{"formula": "SrO4Br2", "sg": "Ccce", "xc": "HSE06+D3", "crystal density [g cm⁻³]": 4.127, "average nearest-neighbor distance [Å]": 1.844, "lattice constant a [Å]": 6.105, "cell parameter along the b axis [Å]": 13.63, "length of lattice vector c [Å]": 6.022, "mean bond length between the Br site and its 2 nearest neighbours [Å]": 1.714}
{"formula": "Ta5Ge", "sg": "Cmmm", "xc": "r²SCAN", "crystal density [g cm⁻³]": 15.48, "average nearest-neighbor distance [Å]": 2.800, "lattice constant a [Å]": 4.492, "cell parameter along the b axis [Å]": 13.46, "length of lattice vector c [Å]": 3.467, "mean bond length between the Ge site and its 14 nearest neighbours [Å]": 3.005}
{"formula": "Ti2PdCu", "sg": "P4/mmm", "xc": "r²SCAN", "crystal density [g cm⁻³]": 7.386, "average nearest-neighbor distance [Å]": 2.669, "lattice constant a [Å]": 3.149, "length of lattice vector c [Å]": 6.023, "mean bond length between the Ti site and its 8 nearest neighbours [Å]": 2.689}
{"formula": "Cd3Mg3S5Te", "sg": "P3m1", "xc": "r²SCAN", "crystal density [g cm⁻³]": 3.792, "average nearest-neighbor distance [Å]": 2.510, "lattice constant a [Å]": 4.162, "length of lattice vector c [Å]": 20.38, "mean bond length between the Mg site and its 4 nearest neighbours [Å]": 2.490}
{"formula": "NbHf5C6", "sg": "P-3m1", "xc": "r²SCAN", "crystal density [g cm⁻³]": 11.93, "average nearest-neighbor distance [Å]": 2.296, "lattice constant a [Å]": 3.260, "length of lattice vector c [Å]": 15.98, "mean bond length between the Hf site and its 6 nearest neighbours [Å]": 2.313}
{"formula": "GaSiTe3", "sg": "C2/m", "xc": "r2SCAN+rVV10", "crystal density [g cm⁻³]": 5.434, "average nearest-neighbor distance [Å]": 2.536, "lattice constant a [Å]": 6.875, "cell parameter along the b axis [Å]": 11.92, "length of lattice vector c [Å]": 7.516, "β (conventional cell) [°]": 107.5}
{"formula": "MgSc2Ga", "sg": "P4/mmm", "xc": "r²SCAN", "crystal density [g cm⁻³]": 3.746, "average nearest-neighbor distance [Å]": 3.007, "mean bond length between the Ga site and its 12 nearest neighbours [Å]": 3.079}
{"formula": "Zn2SiSeS3", "sg": "P1", "xc": "r²SCAN", "crystal density [g cm⁻³]": 3.800, "average nearest-neighbor distance [Å]": 2.219, "lattice constant a [Å]": 5.211, "cell parameter along the b axis [Å]": 5.240, "length of lattice vector c [Å]": 6.445, "mean bond length between the Zn site and its 4 nearest neighbours [Å]": 2.373}
{"formula": "Ba4AsSe2F", "sg": "P2/m", "xc": "HSE", "crystal density [g cm⁻³]": 4.807, "average nearest-neighbor distance [Å]": 3.166, "lattice constant a [Å]": 7.848, "cell parameter along the b axis [Å]": 4.663, "length of lattice vector c [Å]": 7.979, "β (conventional cell) [°]": 108.6}
{"formula": "Ta2CrMnCo2", "sg": "C2/m", "xc": "GGA-PBEsol", "crystal density [g cm⁻³]": 12.88, "average nearest-neighbor distance [Å]": 2.468, "lattice constant a [Å]": 8.138, "cell parameter along the b axis [Å]": 4.819, "length of lattice vector c [Å]": 4.633, "β (conventional cell) [°]": 123.6}
{"formula": "Hf2NbInC", "sg": "P4/mmm", "xc": "r²SCAN", "crystal density [g cm⁻³]": 10.85, "average nearest-neighbor distance [Å]": 2.385, "lattice constant a [Å]": 4.556, "length of lattice vector c [Å]": 4.252, "mean bond length between the Nb site and its 2 nearest neighbours [Å]": 2.126}
{"formula": "BaRh2O6", "sg": "P-31m", "xc": "GGA-PBEsol", "crystal density [g cm⁻³]": 5.616, "average nearest-neighbor distance [Å]": 2.013, "lattice constant a [Å]": 5.226, "length of lattice vector c [Å]": 5.489, "mean bond length between the Ba site and its 6 nearest neighbours [Å]": 2.653}
{"formula": "Y2InSi", "sg": "Amm2", "xc": "r²SCAN", "crystal density [g cm⁻³]": 5.318, "average nearest-neighbor distance [Å]": 2.880, "lattice constant a [Å]": 4.094, "cell parameter along the b axis [Å]": 4.429, "length of lattice vector c [Å]": 11.05, "mean bond length between the Si site and its 9 nearest neighbours [Å]": 3.049}
{"formula": "BeCd2HgTe4", "sg": "I-42m", "xc": "HSE", "crystal density [g cm⁻³]": 6.230, "average nearest-neighbor distance [Å]": 2.603, "lattice constant a [Å]": 6.318, "length of lattice vector c [Å]": 12.62, "average bond length from Cd to its 4 closest atoms [Å]": 2.824, "average bond length from Hg to its 4 closest atoms [Å]": 2.860}
{"formula": "HfPd2Ag", "sg": "P4/mmm", "xc": "r²SCAN", "crystal density [g cm⁻³]": 12.38, "average nearest-neighbor distance [Å]": 2.797, "lattice constant a [Å]": 4.417, "length of lattice vector c [Å]": 3.433, "mean bond length between the Hf site and its 12 nearest neighbours [Å]": 2.906}
{"formula": "Zn3PCl3", "sg": "Pm", "xc": "r²SCAN", "crystal density [g cm⁻³]": 3.281, "average nearest-neighbor distance [Å]": 2.320, "lattice constant a [Å]": 6.432, "cell parameter along the b axis [Å]": 3.943, "length of lattice vector c [Å]": 6.658, "β (conventional cell) [°]": 91.75}
{"formula": "AuAlSeS", "sg": "P-1", "xc": "r²SCAN", "crystal density [g cm⁻³]": 6.783, "average nearest-neighbor distance [Å]": 2.395, "lattice constant a [Å]": 3.681, "cell parameter along the b axis [Å]": 6.298, "length of lattice vector c [Å]": 7.541, "average bond length from S to its 4 closest atoms [Å]": 2.435}
{"formula": "ordered HfSe2Br0.5Cl1.5", "sg": "P1", "xc": "r2SCAN+D3(BJ)", "crystal density [g cm⁻³]": 5.543, "average nearest-neighbor distance [Å]": 2.470, "lattice constant a [Å]": 6.503, "cell parameter along the b axis [Å]": 6.868, "length of lattice vector c [Å]": 7.247, "average bond length from Cl to its 2 closest atoms [Å]": 2.598}
{"formula": "WMoAl2", "sg": "Pm", "xc": "r²SCAN", "crystal density [g cm⁻³]": 9.162, "average nearest-neighbor distance [Å]": 2.644, "lattice constant a [Å]": 2.728, "cell parameter along the b axis [Å]": 4.464, "length of lattice vector c [Å]": 5.004, "β (conventional cell) [°]": 96.98}
{"formula": "BeCd3Se2Te2", "sg": "Cmm2", "xc": "r²SCAN", "crystal density [g cm⁻³]": 5.534, "average nearest-neighbor distance [Å]": 2.488, "lattice constant a [Å]": 8.583, "cell parameter along the b axis [Å]": 8.727, "length of lattice vector c [Å]": 6.084, "mean bond length between the Be site and its 4 nearest neighbours [Å]": 2.388}
{"formula": "Be4SeO3", "sg": "P-43m", "xc": "r²SCAN", "crystal density [g cm⁻³]": 3.673, "average nearest-neighbor distance [Å]": 1.790, "lattice constant a [Å]": 4.193, "average bond length from Se to its 4 closest atoms [Å]": 2.024, "average bond length from O to its 4 closest atoms [Å]": 1.757}
{"formula": "TiSe2", "sg": "Pnma", "xc": "GGA-PBEsol", "crystal density [g cm⁻³]": 6.427, "average nearest-neighbor distance [Å]": 2.635, "lattice constant a [Å]": 7.069, "cell parameter along the b axis [Å]": 3.574, "length of lattice vector c [Å]": 8.418, "mean bond length between the Ti site and its 9 nearest neighbours [Å]": 2.758, "experiment": "TiSe2 (hexagonal, P-3m1): density = 5.26 g/cm³"}
{"formula": "HfZrSn2Te8", "sg": "I-4m2", "xc": "r²SCAN", "crystal density [g cm⁻³]": 6.013, "average nearest-neighbor distance [Å]": 2.797, "lattice constant a [Å]": 9.504, "length of lattice vector c [Å]": 9.343, "mean bond length between the Te site and its 4 nearest neighbours [Å]": 2.976}
{"formula": "In6Si5", "sg": "R-3c", "xc": "r²SCAN", "crystal density [g cm⁻³]": 5.232, "average nearest-neighbor distance [Å]": 2.603, "lattice constant a [Å]": 12.23, "length of lattice vector c [Å]": 12.19, "mean bond length between the In site and its 5 nearest neighbours [Å]": 2.794}